DFT results

PbO (space group Imm2, No. 44)
functional: r2SCAN
lattice parameter along the a axis: 3.572 Å
b lattice parameter: 13.87 Å
unit-cell edge length c: 4.843 Å
D_calc: 9.271 g/cm3
average distance from each atom to its closest neighbor: 2.271 Å
shortest bond length from Pb to its first coordination sphere: 2.242 Å
measured: PbO (phase not stated): density = 9.514 g/cm³ (288 K)

Ag (space group Fm3̄m, No. 225), +0.8% strain applied along the [111] axis
functional: r2SCAN
lattice parameter along the a axis: 4.109 Å
D_calc: 10.33 g/cm3
average distance from each atom to its closest neighbor: 2.896 Å
shortest bond length from Ag to its first coordination sphere: 2.896 Å
first-shell Ag bond distance (max.): 2.916 Å
average Poisson strain: -0.238 %
measured: unstrained Ag (Fm-3m): density = 10.5 g/cm³ (bulk); unstrained Ag (fcc, Fm-3m): a = 4.086 Å (298 K)